Calculated properties

According to HSE06 on r2SCAN geometries, a Zn atom (bonded to 5 O; 3.95 Å from the defect) at an O vacancy (charge 0; the missing O was bonded to 1 In and 3 Zn; nearest metals In at 1.4 Å, Zn at 1.9 Å, Zn at 2.0 Å, Zn at 2.2 Å and Zn at 3.2 Å) in amorphous In-Ga-Zn oxide (In:Ga:Zn = 2:1:3) (remark: such values missed their lab check; a learned potential made the glass) has a ⁶⁷Zn quadrupolar coupling constant C_Q of -31.9 MHz.

According to PBEsol on rescaled r2SCAN geometries, a freestanding (111) thin film (t = 2.92 nm) of tantalum nitride (TaN) (Fm-3m, no. 225) (23 atomic layers, Ta-terminated on both sides, T = 300 K, transport along [1-21]) (remark: not checked against measurements) has a ballistic electrical conductance per unit width with a rigid -0.2 eV shift of the Fermi level of 35.3 G₀/nm, a ballistic electrical conductance per unit width with a rigid -0.1 eV shift of the Fermi level of 34.4 G₀/nm, a ballistic electrical conductance per unit width with a rigid +0.1 eV shift of the Fermi level of 34.9 G₀/nm and a ballistic electrical conductance per unit width with a rigid +0.2 eV shift of the Fermi level of 37.7 G₀/nm.

According to PBE0-D3(BJ)//ωB97X-D3(BJ), an intermediate of the gas-phase ligand exchange YCp3 + AlCl3 → YCp2Cl + AlCpCl2 (singlet, with both the old and the new bonds) (remark: not checked against measurements) has an enthalpy relative to the separated reactants at 298 K of -134.1 kJ/mol.

At the hybrid DFT (HSE06) level, Sn on Ga's site next to a vacancy of Ga in wurtzite GaN (P63mc) (charge +1, spin 3/2, about Cs symmetry, nucleus: Ga with 4 N at 1.93 to 1.95 Å, 1.93 Å from the atom with the most spin, mean of 2 alike, the higher in isotropic coupling's size of 2 such) (remark: the ground state is unsure) shows a CQ(⁶⁹Ga) of 9.45 MHz, a η_EFG of 0.34, a net spin within the atom's Voronoi cell of -0.005 electrons, a s-orbital spin population in the atom's PAW sphere of -0.006 electrons, a PAW-sphere p spin population of the atom of -0.011 electrons and a d-orbital spin population in the atom's PAW sphere of 0.009 electrons.

According to DFT (r2SCAN), Hf migration by the interstitial mechanism in ZrSiO4 (I41/amd) (path: the lowest for long-range travel along one line, charge +4) (remark: a rival form or path lies close; it may have changed its form; not checked against measurements) has an Em at +2% biaxial (001) in-plane strain of 0.376 eV.

At the LAK on r2SCAN geometries level, an O atom (bonded to 3 Ga; 2.77 Å from the defect) at an O vacancy holding one H (charge +1; as H on metal; the missing O was bonded to 3 Ga; nearest metals Ga at 1.6 Å, Ga at 1.9 Å, Ga at 2.3 Å, Ga at 3.2 Å and Ga at 3.6 Å) in amorphous Ga-Zn oxide (Ga:Zn = 5:1) (remark: such values missed their lab check; a learned potential made the glass; includes a lasting rearrangement of the glass) shows a ¹⁷O quadrupole coupling constant (C_Q) of 6.53 MHz.

At the rev-vdW-DF2 level, (CH3)3CNH2 adsorbed on Mo(110) with an Cl precoverage of 8.0 nm⁻² (simulation cell of 1.12 nm² in the surface plane) (remark: this method missed its lab check on clean surfaces; the layer rearranges into a higher form than its reference, and a lower one may exist) shows a surface binding energy of the adsorbate, Eb (negative if bound) of -0.37 eV and an adsorption energy penalty vs. the clean surface (positive = weaker binding) of 0.97 eV.

According to ωB97M-V//ωB97X-D3(BJ), gas-phase abstraction from Ta(CH3)3Cl2 by atomic chlorine to form Ta(CH2)(CH3)2Cl2 and HCl has a κ_Eckart (highest TS, 100 °C) of 1, a κ_Eckart (highest TS, 200 °C) of 1, a κ_Eckart (highest TS, 300 °C) of 1 and a κ_Eckart (highest TS, 400 °C) of 1.

At the r2SCAN+rVV10 level, Sn:Hf0.5Zr0.5O2 in the antipolar Pbca phase, 6.25 cation% Sn (in-plane cell vectors of the polar phase's (001) plane scaled by +2% biaxial strain, own orientation of lowest energy, one special quasi-random Hf15Zr15Sn2O64 cell) shows an ECN of Sn of 6.8, an average first-shell bond length of Sn of 2.147 angstrom, an ECN of Hf of 6.8, an average first-shell bond length of Hf of 2.150 angstrom, an ECN of Zr of 6.8 and an average first-shell bond length of Zr of 2.162 angstrom.

At the rev-vdW-DF2//r2SCAN+rVV10 level, the reaction Sn(Me2amd)2* + 2 F* → Sn vacancy + SnF2(Me2amd)2(g) (Me2amd = N,N'-dimethylacetamidinate) at a top Sn atom (originally bonded to 5 O and 1 F) on surface-fluorinated rutile-type SnO2(110) with an areal F density of 9.3 nm⁻² (lateral cell area of 1.29 nm²) (remark: not checked against measurements; a state may be metastable; sensitive to the slab's thickness) shows a ΔE_des of the etch product of 3.58 eV.

At the DFT (r2SCAN) level, the Si_Ga–S_As center in zinc-blende gallium arsenide (F-43m, no. 216) (charge 0, C3v symmetry, local vibrational mode: the 2nd highest of 3, shared by the defect's S and Si, 2-fold degenerate) shows a fraction of the mode's kinetic energy localized on the defect's Si atom of 0.50, a fraction of the mode's kinetic energy localized on the defect's S atom of 0.18, a fraction of the mode's kinetic energy on an As atom 2.44 Å from the defect's Si (largest fraction among 3 such atoms) of 0.08, a KE(As)/KE(mode) for As at 2.44 Å from defect Si (2nd highest ratio of 3 such atoms) of 0.08 and a kinetic energy distribution (KED) fraction for the 3rd most contributing of 3 As atoms located 2.44 Å from the defect Si of 0.08.

According to harmonic transition-state theory on r2SCAN+rVV10//rev-vdW-DF2, the reaction Ru(cyclo[CCHCHCHCHCH])(tmm)* → Ru(tmm)* + cyclo[CCHCHCHCHCH]* on Ru(0001) (tmm: trimethylenemethane) (remark: the same calculation in rev-vdW-DF2 missed its lab check on barriers; an adsorbate's ring lies on the surface, and has nearly left its metal) has a log10 of the forward rate coefficient in s⁻¹ at 200 °C of 3.2, a log10 of the forward rate coefficient in s⁻¹ at 300 °C of 4.9 and a log10 of the forward rate coefficient in s⁻¹ at 400 °C of 6.1.

According to LAK on r2SCAN geometries, an O atom (bonded to 3 In and 1 Zn; to 2 In and 2 Zn without the defect; 2.66 Å from the defect) at an O vacancy (charge +2; the missing O was bonded to 3 In; nearest metals In at 2.0 Å, In at 2.0 Å, In at 2.2 Å, In at 3.4 Å and In at 3.4 Å) in amorphous InZnO_x (In/Zn = 2/1) (remark: such values missed their lab check; a learned potential made the glass) has a ¹⁷O quadrupole coupling constant (C_Q) of -3.01 MHz.

According to PBEsol on r2SCAN geometries, the recoil ejection of H2O from the surface of SiO2(0001) (α-quartz) with 9.7 geminal silanols/nm², post-modified with 4.2 HCl/nm² (whole H2O group kicked along the outward surface normal, 1 O–Si bond to the surface, group's O atom 3.30 Å below the topmost atom, 1.44 nm² cell, 0 K) (remark: not checked against measurements) has an unrelaxed binding energy of H2O (cost of removal as a neutral unit, all atoms fixed) of 4.38 eV.

At the r2SCAN+rVV10 level, one Pt atom on free-standing pristine monolayer 1H-WSe2, at 6% biaxial tension (at the minimum-energy position) shows a vertical distance from the sheet midplane of 0.00 angstrom, a Bader charge of Pt of -0.28 e, a site-projected moment of Pt (Hirshfeld scheme) of 0.01 μ_B, a total magnetisation of 0.0 μ_B, a shortest Pt–Se distance d_min of 2.43 angstrom and a shortest Pt–W distance d_min of 2.58 angstrom.

At the HSE06 at r2SCAN's lattice level, the N_O–Mg_Sc center in bixbyite scandium oxide (C1-symmetric defect with net charge +1) shows a bond length r(N–O) in the defect centre of 1.383 angstrom and a mean separation of the defect's magnesium atom from 4 neighbouring oxygen atoms of 2.051 angstrom.

According to transition-state theory on HSE06-D3(BJ)//r2SCAN+rVV10 with a ωB97M-V cluster correction, the etch step OH(g) → OH (on the site's own Si and its neighbour Si), with the surface's Si-Si parted (the first reaction of OH• near the Si-Si back bond of (*Si)(*SiH)2Si(OH)) on Si(110) terminated with one H per outermost Si atom (lateral cell area of 1.25 nm²) (remark: r2SCAN+rVV10 missed its lab check on barriers; a barrierless path may exist; a lower path may exist; another bond may react more easily; semilocal DFT tends to lower or remove radicals' barriers) has a log k (k in s⁻¹) for barrier crossing from the initial state at 25 °C of 10.6, a log k (k in s⁻¹) for barrier crossing from the initial state at 250 °C of 11.4 and a log k (k in s⁻¹) for barrier crossing from the initial state at 600 °C of 11.9.

At the r2SCAN ΔSCF on r2SCAN+rVV10 geometries level, an O atom (in C6H15O3Ti; bonded to C and Ti, and to Ti of the surface) of the adsorbed product of the step O-Ti(OiPr)3* + H2O → O-Ti(OH)(OiPr)2* + iPrOH (earlier: Ti(OiPr)4 binds at O-H and loses OiPr as iPrOH) on anatase TiO2(001) hydroxylated to 4.7 terminal OH groups/nm² (surface coverage 0.78 nm⁻²) (remark: not checked against measurements; the real surface's full reconstruction is left out; the product may have lower forms) shows a core-level O 1s binding-energy shift relative to O bonded to C and Ti in gaseous Ti(OiPr)4 of 0.42 eV and an initial-state part of the O 1s shift (relative to O bonded to C and Ti in gaseous Ti(OiPr)4) of 1.70 eV.

At the PBE0-D3(BJ)/SMD//B3LYP-D4 level, the aqueous cleavage of the Si-O bond of SiF3-OSi(OH)3 (a cluster model of SiO2) by F⁻ (2 further explicit waters, etchant at 1 mol/L, associative path) (remark: this method missed its lab check; in ωB97M-V/SMD it lies below a neighboring minimum, so is no barrier from that side) shows a Gibbs free energy of the fourth transition state (Si-O bond cleavage) relative to the separated reactants at 25 °C of -13.1 kJ/mol.

At the HSE06 ΔSCF on r2SCAN+rVV10 geometries level, a C atom (bonded to 3 H and N; C-N 1.48 Å; one of 2 alike) of intact adsorbed Hf(NEtMe)4 on InGaZnO4 (amorphous, 6.9 surface OH per nm²) (surface coverage 0.43 nm⁻²) (remark: its lab check passed, but had no case like this; one small patch, and a learned potential made the glass; the surface is metastable, as it has a lower form; at best metastable, as a reacted form is lower) shows an EB(C 1s) (adsorbate-free surface E_vac = 0, calibrated to one experimental line) of 290.54 eV.

At the DFT (LDA) level, Gd-substituted polar orthorhombic Hf0.25Zr0.75O2 with Gd on 6.25% of cation sites and 1.56% of the O sites vacant to compensate it (fully relaxed (zero stress), one Zr23Hf7Gd2O63 SQS realization, single ferroelectric domain, Voigt axes 1 ∥ long lattice vector and 3 ∥ P counted from fluorite) (remark: not checked against measurements) shows a stiffness coefficient C11 of 385 GPa, a stiffness coefficient C22 of 379 GPa, a stiffness coefficient C33 of 367 GPa, a stiffness coefficient C23 of 130 GPa, a stiffness coefficient C13 of 130 GPa and a stiffness coefficient C12 of 162 GPa.

At the DFT (r2SCAN) level, Ti on Al's site in NbAl3 (I4/mmm) (the lowest of the inequivalent sites, rich limits set by the pure elements or spontaneous vacancies, ignoring other compounds) (remark: not checked against measurements) shows a defect formation energy of dissolved Ti, Nb-rich chemical potentials, bulk Ti reference of -0.13 eV and a defect formation energy of dissolved Ti, Al-rich chemical potentials, bulk Ti reference of 0.51 eV.

According to detailed balance with unit sticking on rev-vdW-DF2, SiH2Br2 adsorbed on Si-terminated Mo5Si3(110) (remark: this method missed its lab check on binding energies) has a log10 of the desorption rate constant in s⁻¹ at 200 °C of 1.4, a log10 of the desorption rate constant in s⁻¹ at 300 °C of 4.0 and a log10 of the desorption rate constant in s⁻¹ at 400 °C of 5.9.

At the level of a mean-field microkinetic model on optB88-vdW//rev-vdW-DF2 (worse than guessing on published processes), HfSi growth by thermal ALD from sequential pulses of HfI4 and Si3H8 on Si-terminated HfSi(210) (indexed with b < c < a) (doses: 10 Pa for 2 s then 100 Pa for 10 s, with 5 s purges) (remark: this model missed its lab check; some by-products' volatility is assumed; no growth of HfSi; that may be false, as this functional puts deposition too far uphill) shows a net growth per cycle of hafnium at a deposition temperature of 400 °C of 0.00 atoms/nm² and a net growth per cycle of silicon at a deposition temperature of 400 °C of 0.00 atoms/nm².

At the TASK on r2SCAN geometries level, hexagonal InN (P63mc) with Ge substituting for 6.25% of the In atoms (2.0×10²¹ cm⁻³) (neutral dopants arranged periodically, fixed undoped r2SCAN cell, without spin-orbit interaction) (remark: the same calculation in HSE06 missed its lab check) shows a calculated change in the gap between the host-like VBM and CBM on doping of -0.224 eV.

At the LAK on r2SCAN geometries level, an O atom (bonded to 1 In, 1 Ga and 1 Zn; 2.84 Å from the defect) at interstitial H (charge -1; as H on metal; nearest metals In at 1.7 Å, Zn at 2.7 Å, Zn at 2.9 Å, Ga at 3.3 Å and Ga at 3.8 Å) in amorphous In-Ga-Zn-O (In:Ga:Zn = 2:3:1) (remark: such values missed their lab check; a learned potential made the glass; usually not the lowest form at this charge; includes a lasting rearrangement of the glass) shows a ¹⁷O quadrupole coupling constant (C_Q) of 4.01 MHz.

According to HSE06 on r2SCAN geometries, a Ga atom (bonded to 4 O; 2.44 Å from the defect) at interstitial H (charge +1; as a hydroxyl; nearest metals Ga at 2.4 Å, In at 2.6 Å, Ga at 2.7 Å, Zn at 2.9 Å and Ga at 3.2 Å) in amorphous In-Ga-Zn-O (In:Ga:Zn = 1:3:2) (remark: such values missed their lab check; a learned potential made the glass) has a ⁷¹Ga C_Q of -18.3 MHz.

According to transition-state theory with Eckart tunneling on ωB97M-V//ωB97X-D3(BJ), the gas-phase ligand exchange Ti(N(CH3)2)3Cp + AlH3 → TiH(N(CH3)2)3 + AlH2Cp (remark: not checked against measurements) has a log₁₀ of the second-order rate constant (cm³ molecule⁻¹ s⁻¹) in the infinite-pressure limit at 100 °C of -16.6, a log₁₀ of the second-order rate constant (cm³ molecule⁻¹ s⁻¹) in the infinite-pressure limit at 200 °C of -16.1, a log₁₀ of the second-order rate constant (cm³ molecule⁻¹ s⁻¹) in the infinite-pressure limit at 300 °C of -15.8 and a log₁₀ of the second-order rate constant (cm³ molecule⁻¹ s⁻¹) in the infinite-pressure limit at 400 °C of -15.5.

According to hybrid DFT (HSE06), the Zn_Ga–In_Ga center in beta-gallium oxide (C2/m, no. 12) (charge 0, spin 1/2, on the Ga site with 4 O at a mean 1.84 Å and the Ga site with 6 O at a mean 2.00 Å, about Cs symmetry, nucleus: Zn with 4 O at 1.88 to 2.02 Å, part of the defect, 2.02 Å from the atom with the most spin) (remark: the isotropic part lacks core polarization) has a zinc-67 hyperfine interaction along the principal axis of weakest coupling of -13.3 MHz, a ⁶⁷Zn principal hyperfine coupling constant (intermediate in magnitude) of -22.2 MHz and a largest-magnitude principal value of the ⁶⁷Zn hyperfine tensor of -23.9 MHz.

At the r2SCAN with semicore states level, a Zn atom (bonded to 4 O at 1.89 to 2.11 Å) in amorphous GaZnO_x (Ga/Zn = 1/2) (sample 5, generated by quenching, no defect introduced) (remark: such values missed their lab check; a learned potential made the glass) shows a ⁶⁷Zn quadrupolar coupling constant C_Q of -24.8 MHz.

According to B3LYP-D4/C-PCM, the first transition state (TS1) for OH⁻ attack on Si(OSiH3)F2-OSiH3 (a cluster representing SiO2) leading to Si–O bond rupture in water (6 further explicit waters, etchant at 1 mol/L, associative path; at this point: Si-O forms and H transfer) has an interatomic distance r(Si-O) for the bond to the departing group of 1.608 angstrom, a magnitude of the unstable-mode frequency of 120 cm⁻¹, a forming Si–O bond distance of 2.407 angstrom and an attack angle relative to the bond to the leaving group of 82 °.

At the RPBE//r2SCAN+rVV10 level, the removal of one surface atom as AlCl3(g) on initially bare α-Al2O3(1-102), after replacing 6.6 O per nm² by 2 Cl each (1.22 nm² cell) (remark: not checked against measurements; a rebuilt layer, which a real surface needn't reach; an upper bound) shows an energy of removal at the most favourable site found, using surface ligands where any are needed of 0.35 eV.